Computed values

When C at the Si position in modified spinel Mg2SiO4 (substituted fraction x = 1/8) is calculated with hybrid DFT (HSE06) (remark: doubtful: a label or description may not fit the structure that was computed), the mean dopant-site bond length (CN = 4) is 1.596 angstrom. We ran DFT-PBEsol on Sn at the Sb position in Rb3SbF6 [R3] (substituted fraction x = 1/4) and found that its substitution energy is 0.16 eV. We ran HSE12s on the Au3Ag4 (010) surface [Immm] (film 6.1 angstroms in thickness) and found that its E_vac − EF is 4.44 eV. We ran r2SCAN+SOC on the Ca3PdIn3Ge2 (10-10) surface [P-62m] (film 12.6 angstroms in thickness) and found that its E_vac − EF is 3.22 eV. When a neutral Si vacancy (site 11 of 14) in SnGeSi14 [P1] (48-atom cell, from the pure elements) is calculated with AM05 (remark: doubtful: it includes the strain energy of another functional's geometry), the formation energy E_f is 3.11 eV. When Te at the S position (site 2 of 3) in PdNb2S6 [C2/m] (substituted fraction x = 1/18) is calculated with mBEEF, the mean density of states in a window of roughly ±0.4 eV centred on EF is 0.126 states/eV per atom. We ran PBEsol+DMFT on a neutral In vacancy in InNiGe [F-43m] (24-atom cell) and found that its largest screened d-shell local moment in the paramagnetic phase is 0.045 μB and its maximum short-time (τ = 0) d-shell moment is 0.973 μB. We ran r2SCAN+SOC on a neutral Sc vacancy in ScPt2Zn3 [P6/mmm] (36-atom cell, from the pure elements) and found that its formation energy E_f is 4.10 eV.